First-principles data

DD-PBE0 on HSE06 geometries run on hexagonal La2O3, (O_i + Si_La) complex, charge +2, spin 1/2, about Cs symmetry, nucleus: La with 7 O at 2.33 to 2.69 Å, 3.55 Å from the atom with the most spin (remark: the isotropic part lacks core polarization) finished: isotropic ¹³⁹La hyperfine coupling a = 23.5 MHz, axial ¹³⁹La hyperfine coupling b (A∥ = a + 2b) = 11.1 MHz
PBEsol on HSE06 geometries run on α-Al2O3 (space group R-3c), (La_Al + Ga_Al) complex, charge -1, spin 1/2, about C1 symmetry, nucleus: La with 10 O at 2.13 to 3.04 Å, part of the defect, 3.31 Å from the atom with the most spin (remark: this charge is never the stable one; the isotropic part lacks core polarization) finished: isotropic ¹³⁹La hyperfine coupling a = 24.8 MHz, axial ¹³⁹La hyperfine coupling b (A∥ = a + 2b) = 0.77 MHz
r2SCAN on HSE06 geometries run on HfZrO4 (space group Pc), (La_Zr + Al_Hf) complex, polar orthorhombic phase, Hf and Zr in alternate (001) planes, charge -1, spin 1/2, about C1 symmetry, nucleus: La with 8 O at 2.32 to 2.75 Å, part of the defect, 2.5 Å from the atom with the most spin (remark: this charge is never the stable one; the isotropic part lacks core polarization) finished: isotropic ¹³⁹La hyperfine coupling a = 47.1 MHz, axial ¹³⁹La hyperfine coupling b (A∥ = a + 2b) = 19.1 MHz
PBEsol on HSE06 geometries run on baddeleyite-type HfO2, (Nb_Hf + La_Hf) complex, charge +2, spin 1, about C1 symmetry, nucleus: La with 7 O at 2.31 to 2.43 Å, part of the defect, 4.3 Å from the atom with the most spin (remark: the isotropic part lacks core polarization) finished: isotropic ¹³⁹La hyperfine coupling a = 52.5 MHz, axial ¹³⁹La hyperfine coupling b (A∥ = a + 2b) = 20.3 MHz